Computed values

HSE06 on r²SCAN geometries predicts that heavily arsenic-doped 4H-SiC (P6_3mc) with 1.56% silicon-site substitution (7.6×10²⁰ cm⁻³) (periodic array of neutral dopants, site beside 4 C (quasi-cubic), at the undoped r2SCAN lattice, site symmetry 3m, no spin-orbit coupling) (remark: not checked against measurements; another form is close in energy, and other methods may prefer it) has an energy of the lowest split conduction-band-edge level in the doped crystal relative to the undoped edge of -0.121 eV, a spectral weight carried by the lowest level arising from the conduction-band-edge splitting of 21 %, a dopant-induced shift of the second-lowest CBM sublevel of -0.046 eV and a spectral weight carried by the second-lowest level arising from the conduction-band-edge splitting of 76 %.
LAK on r²SCAN geometries predicts that bulk ZnO (P63mc) in which antimony occupies 2.78% of the zinc positions (impurity density 1.2×10²¹ cm⁻³) (periodic array of neutral dopants, at the undoped r2SCAN lattice, site symmetry 3m, no spin-orbit coupling) (remark: not checked against measurements; another form is close in energy, and other methods may prefer it) has an energy of the lowest split conduction-band-edge level in the doped crystal relative to the undoped edge of -1.264 eV, a spectral weight carried by the lowest level arising from the conduction-band-edge splitting of 28 %, a dopant-induced shift of the second-lowest CBM sublevel of 0.435 eV and a spectral weight carried by the second-lowest level arising from the conduction-band-edge splitting of 68 %.
LAK on r²SCAN geometries predicts that heavily Te-doped 4H-SiC (P6_3mc) with 2.08% substitution on the Si sublattice (1.0×10²¹ cm⁻³) (periodic array of neutral dopants, site beside 4 C (hexagonal), at the undoped r2SCAN lattice, site symmetry 3m, no spin-orbit coupling) (remark: not checked against measurements; another form is close in energy, and other methods may prefer it; the conduction band edge is ill-defined) has an energy of the lowest split conduction-band-edge level in the doped crystal relative to the undoped edge of -1.284 eV, a spectral weight carried by the lowest level arising from the conduction-band-edge splitting of 10 %, a dopant-induced shift of the second-lowest CBM sublevel of -0.061 eV, a spectral weight carried by the second-lowest level arising from the conduction-band-edge splitting of 64 %, a ΔE on doping (3rd-lowest sublevel of the split CB edge) of 0.039 eV and a spectral weight of the third-lowest level into which the conduction band edge splits of 18 %.
LAK on r²SCAN geometries predicts that Ga-doped 3C-SiC (F-43m, 4.5×10²⁰ cm⁻³, 0.926% of C sites substituted) (periodic array of neutral dopants, at the undoped r2SCAN lattice, no spin-orbit coupling) (remark: not checked against measurements) has a doping-induced shift ΔE of the lowest sublevel of the split CB edge for minority-spin electrons of -0.050 eV, a spectral weight, lowest split CBM level (minority spin) of 33 %, a doping-induced shift of the second-lowest level of the split conduction band edge (minority spin) of 0.032 eV and a spectral weight of the second-lowest CBM-derived level (minority spin) of 66 %.